{"formula": "Hf2Co7", "sg": "C2/m", "xc": "r²SCAN", "atomic volume [Å3/atom]": 13}
{"formula": "HfMn2Zn3", "sg": "P4/mmm", "xc": "HSE", "remark": "not the ground state", "atomic volume [Å3/atom]": 17}
{"formula": "Mn3Sn", "sg": "P63/mmc", "xc": "r²SCAN", "remark": "doubtful", "atomic volume [Å3/atom]": 16}
{"formula": "AgTmS2", "sg": "R-3m", "xc": "r²SCAN", "atomic volume [Å3/atom]": 21}
{"formula": "ZrWN2", "sg": "P-6", "xc": "GGA-PBEsol", "atomic volume [Å3/atom]": 12}
{"formula": "SrMg2Co4Si4", "sg": "I-42m", "case": "at 5 GPa", "xc": "PET-OMat-S (machine-learned potential)", "atomic volume [Å3/atom]": 15}
{"formula": "RuRh2In3", "sg": "P4/mmm", "xc": "GGA-PBEsol", "atomic volume [Å3/atom]": 16}
{"formula": "FePt2Ni", "sg": "I4/mmm", "xc": "EAM (force field)", "atomic volume [Å3/atom]": 13}
{"formula": "Pb4Ge3Sn", "sg": "Cmm2", "case": "+3% biaxial strain in the (100) plane", "xc": "PET-OMat-S (machine-learned potential)", "remark": "doubtful: it relaxed to a cell whose proportions differ from the given one's by over 8%", "atomic volume [Å3/atom]": 36}
{"formula": "CdCu7O8", "sg": "P3m1", "xc": "MACE-MPA-0 (machine-learned potential)", "atomic volume [Å3/atom]": 12}
{"formula": "InNiF6", "sg": "R-3", "case": "spins alternating (0001) planes", "xc": "GGA-PBEsol", "atomic volume [Å3/atom]": 13}
{"formula": "WZn7", "sg": "Fm-3m", "xc": "DFT-LDA", "atomic volume [Å3/atom]": 14}